First-principles data

According to DFT (r2SCAN), tetragonal tin fluoride (SnF₄) [I4/mmm, No. 139] has a calculated band gap of 4.20 eV.